We ran DFT-HSE06 on hexagonal TaHfCSb [P6₃mc, #186] (remark: without LO-TO splitting) and found that its ω_max(Γ) is 605 cm-1. We ran DFT-r2SCAN on cubic intermetallic ZrCdZn₂ [F-43m, #216] and found that its density is 7.811 g/cm3, its nearest-neighbor distance averaged over all atoms is 2.847 Å, its lattice parameter a is 6.576 Å and its mean bond length between the Cd site and its 8 nearest neighbours is 2.847 Å. We ran DFT-PBEsol on orthorhombic Zn₃Si (zinc silicide) [Pmm2, #25] and found that its lowest optical-branch frequency at the BZ center (negative for an imaginary mode) is 19.97 cm-1. We ran HSE12s on MgBeSn2As4 [I-4] and found that its computed Eg is 1.30 eV. When tetragonal intermetallic MgTaIr₂ [I4/mmm, #139] is calculated with r2SCAN+SOC, the DOS within ~0.2 eV of EF is 0.231 states/eV per atom and the average electron speed at the Fermi level is 7.609 10⁵ m/s. We ran PET-OMat-S (machine-learned potential) on monoclinic CsCl₂ (cesium chloride) [C2/m, #12] (in the CsBr₂ lattice) and found that its lowest optical-branch frequency at the BZ center (negative for an imaginary mode) is 24.07 cm-1. When orthorhombic intermetallic CrCu₅ [Cmmm, #65] is calculated with DFT-HSE06 (remark: not the ground state), the cell volume per atom is 12.8 Å^3/atom. When hexagonal HfTe₂ (hafnium telluride) [P6₃mc, #186] (+2% isotropic strain within the (0001) plane) is calculated with r2SCAN+rVV10, the out-of-plane strain normal to (0001) is -1.108 %. We ran r2SCAN+D3(BJ)+SOC on tetragonal Ca₃PIBr₂ [P4/mmm, #123] and found that its cell volume per atom is 29.9 Å^3/atom. We ran SevenNet-l3i5 (machine-learned potential) on rhombohedral CaNi₄O₈ (calcium nickel oxide) [R-3m, #166] (+1% isotropic strain within the (0001) plane) and found that its E(ε) − E(0) is 1.579 meV per atom and its mean in-plane normal stress in the tension-positive convention is 2.066 GPa. When Rb2Na2SeTe [P4mm] is calculated with PET-OMat-S (machine-learned potential), the second-order elastic constant C44 is 8.92 GPa, the VRH Poisson's ratio is 0.265, the vL (polycrystal) is 2.964 km/s, the shear sound speed (polycrystalline) is 1.677 km/s and the Debye temperature ΘD from the average sound velocity is 169.3 K. We ran rVV10 on orthorhombic Ni₃ZnSr₂Si₄N₂ [C222, #21] (remark: doubtful: it includes the strain energy of another functional's geometry) and found that its formation energy is -0.65 eV/atom.